Calculated properties

We ran PBEsol+U on alpha-Ga2O3 [R-3c] and found that its theoretical band gap is 2.70 eV. When it is measured, the band gap is 5.1 eV (α, corundum).